DFT results

Within harmonic transition-state theory on optB88-vdW//rev-vdW-DF2, the elementary step CHNH2* + * → CNH2* + H* on Cu(111) (remark: the same calculation in rev-vdW-DF2 missed its lab check on barriers) is found to have a log10 k_fwd (s⁻¹) at 200 °C of 4.7, a log10 k_fwd (s⁻¹) at 300 °C of 6.1, a log10 k_fwd (s⁻¹) at 400 °C of 7.1 and a log10(k_rev/s⁻¹) at 300 °C, per site at unit coverages of 7.4.
Within detailed balance with unit sticking on r2SCAN+rVV10//rev-vdW-DF2, SiCl4/MoSi2(10-11) (hexagonal phase, Si termination) (remark: the same calculation in rev-vdW-DF2 missed its lab check on binding energies) is found to have a log10 k_des (s⁻¹) at 200 °C of 11.7, a log10 k_des (s⁻¹) at 300 °C of 12.3 and a log10 k_des (s⁻¹) at 400 °C of 12.7.
Within RPBE on r2SCAN geometries, Mg interstitial in a-Cu50Ta50 (relaxed from the largest voids, mean over sites) (remark: not checked against measurements; a learned potential made the glass) is found to have a solution energy with respect to elemental bulk Mg of 0.77 eV and a saddle-point energy of the lowest-barrier hop relative to bulk Mg of 2.06 eV.
A substitutional Ag impurity at the Zr site (Ag_Zr) in monoclinic ZrO2 (in its lowest form at each charge) was studied in r2SCAN meta-GGA (remark: the supercell may bias an open shell's anisotropy; not checked against measurements), where its gradient of formation energy against tensile biaxial strain, (001) plane, charge -2, p-type limit (EF at VBM) equals -212 meV/% and its dE_f/dε (uniaxial stress ∥ [100], tensile ε > 0, q = -2, EF = E_VBM) equals -81 meV/%.
An In atom (with a share of the trapped electrons; neighbours O at 2.15, 2.17, 2.27 and 2.35 Å; nearest metal Zn at 2.69 Å; 3.96 Å from the defect) at interstitial H (charge -1; as a hydroxyl; nearest metals Ga at 2.3 Å, Ga at 2.4 Å, Ga at 2.7 Å, Zn at 2.7 Å and Zn at 2.7 Å) in InGaZnO4 in the amorphous phase was studied in r2SCAN meta-GGA (remark: such values missed their lab check, which had only other elements; a learned potential made the glass; the structure isn't a minimum in HSE06; it may ionize in a larger cell; metals trap two of the electrons, and in HSE06 such forms are almost never as stable as charge +1; includes a lasting rearrangement of the glass), where its ¹¹⁵In quadrupolar coupling constant C_Q equals -243 MHz and its quadrupolar asymmetry parameter ηQ equals 0.69.
Within DFT (PBEsol), a 5-atom aluminum nucleus on the clean distorted cubic TaN(100) surface (lowest form found, unreacted with the surface) (remark: the same calculation in r2SCAN+rVV10 missed its lab check; a larger cell may hold a lower, longer shape; a soft, vacancy-free slab, unlike the real crystal) is found to have an energy released per atom when isolated adatoms aggregate into the cluster (positive if exothermic) of 0.25 eV, an E_(N−1) + E1 − EN (adsorbed clusters and isolated adatom) of 0.26 eV, an excess energy per atom relative to the bulk metal of 0.19 eV, an E_bind per atom, free-atom reference (positive = stable) of 3.62 eV and a fragmentation energy, N → 3 + 2 atoms, both fragments adsorbed of 0.07 eV.
Within optB88-vdW on rev-vdW-DF2 geometries, an ordered monolayer of the phosphonic acid C6H6F9O3P (R-PO(OH)2 → RPO3H* + H*, R = 1H,1H,2H,2H-perfluorohexyl, H* on a surface anion) on bare m-HfO2(-111) surface (remark: this kind of calculation missed its lab check; at one density or more, protons moved, so the layer isn't quite the equation's product) is found to have an optimal packing density in terms of energy per molecule, comparing 2.29 and 3.44 of 2.29 molecules/nm².
A Si atom (bonded to 1 H at 1.48 Å and 3 C at 1.86 to 1.88 Å; bonded to the added H; 0.9 Å into the 4H-SiC from the interface at the Si face (0001) of 4H-SiC) at interstitial H (charge 0; spin moment 1 μB; 0.6 Å into the amorphous SiO2 from the interface at the Si face (0001) of 4H-SiC) in a stack of SiO2 on the polar faces of 4H-SiC was studied in PBEsol ΔSCF on HSE06 geometries (remark: atoms' shifts narrowly missed their lab check; one small model of the interface; the frozen core made Si's shifts 12% too large in test molecules), where its initial-state component of the Si 2p CLS vs. the same atom in the defect-free cell equals -0.43 eV and its core-hole screening contribution to the Si 2p shift with respect to the same atom in the absence of the defect equals 0.18 eV.